DFT results

Compound	Space group	System	Functional	Remark	Average inverse phonon lifetime due to defects at 1.5 THz [ns⁻¹]	Average inverse phonon lifetime due to defects at 2 THz [ns⁻¹]	Average inverse phonon lifetime due to defects at 3 THz [ns⁻¹]	Average inverse phonon lifetime due to defects at 4 THz [ns⁻¹]	Average inverse phonon lifetime due to defects at 6 THz [ns⁻¹]	Average inverse phonon lifetime due to defects at 8 THz [ns⁻¹]
monoclinic HfO2	P2_1/c, monoclinic	F_i defect, charge state -1, free-carrier scattering neglected, defect concentration 1 × 10²⁰ cm⁻³	r2SCAN + T-matrix and Boltzmann transport	this method missed its lab check on dopants that give free carriers; the defect's scattering is probably a little low; the host's anharmonic force constants fit less well than usual	16	74	56	56	90	96